| compound | space group | case | theory | result | measured |
|---|---|---|---|---|---|
| ZrNb2 | Fmmm | (010) surface, 19.7 Å film | revPBE | calculated band gap 0.0 eV | - |
| (110) cubic gallium antimonide surface | - | 8.8 Å thick layer | PBE | electron affinity 4.0 eV | electron affinity 4.06 eV (single crystal, (110) face, photoelectric threshold minus gap) |
| ordered Si0.3Ge0.7 | R3m, No. 160 | - | PBEsol | lattice constant a 3.966 Å; lattice constant c 48.52 Å | - |
| ordered InP0.75As0.25 | R3m, No. 160 | Sb_As center, substituted fraction x = 1/4 | rSCAN | calculated widest gap near the Fermi level 0.215 eV; calculated gap between filled and empty levels 0.215 eV | - |
| PZT 50/50 | P4mm, No. 99 | - | PBE | lattice constant a 5.663 Å; lattice constant c 4.462 Å | - |
| Pt5Ni3Ge2Si6 | Pm, No. 6 | neutral v_Si center (site 6 of 6), 32-atom host supercell, chemical potentials taken from the elemental phases | PET-OMat-S (machine-learned potential) | defect formation energy 1.3 eV | - |
| titanium niobium oxide (TiNbO4) | Cmmm, No. 65 | (100) slab, 13.4 Å thick layer | LDA | work function 5.2 eV | - |
| Ni-Au compound NiAu | R-3m, No. 166 | neutral Ni_Au center, 32-site supercell | PBE | largest spin moment on one atom 0.569 μB | - |